| Crystal | Symmetry | Method | Result |
|---|---|---|---|
| Ag1 Al3 In4 Sr2 | P-4m2 | r²SCAN | mean Bader charge on strontium atoms 1.38 e; mean Bader charge on silver atoms -0.56 e; mean Bader charge on indium atoms -0.81 e; mean Bader charge on aluminum atoms 0.35 e |
| Ag3 Al5 Ca2 | Ibam | r²SCAN | 400–700 nm absorption cross section per volume of a sphere in water in the small-particle limit 22 μm²/μm³; 700–1350 nm absorption cross section per volume of a sphere in water in the small-particle limit 5.0 μm²/μm³ |
| Pt2 Ti1 V1 | P4/mmm | r²SCAN | density 13.7 g/cm3 |
| C7H6BNO3 | P2_1/c | r2SCAN+rVV10 | nearest-neighbour bond length d(H–O) 0.99 angstrom; nearest-neighbour bond length d(H–N) 1.03 angstrom; nearest-neighbour bond length d(C–H) 1.08 angstrom; nearest-neighbour bond length d(C–O) 1.26 angstrom; nearest-neighbour bond length d(B–O) 1.34 angstrom; nearest-neighbour bond length d(O–N) 1.38 angstrom |
| C32H28N2O6S2 | P-1 | r2SCAN+rVV10 | cell volume per atom 9.5 A^3/atom |
| Hf1 Mg1 Sn1 Zn1 | Pmmm | r²SCAN | total DOS at the Fermi energy calculated with SOC 0.33 per eV per atom |
| Au2 Ca1 Ga6 | P4/mmm | r²SCAN | ε1 at 633 nm -28; ε2 at 633 nm 28 |
| HfZr5Zn4 | P4/mmm | r²SCAN | partial DOS of Hf 5d states at EF per eV and Hf atom 0.80; partial DOS of Zr 4d states at EF per eV and Zr atom 0.72; partial DOS of Zn 3d states at EF per eV and Zn atom 0.008 |